Computed values

trigonal GaAl5PAs5 in #156, +1.2% biaxial strain parallel to (0001)
functional: PET-OMAD-S (machine-learned potential)
volume: 22.9 Å^3/atom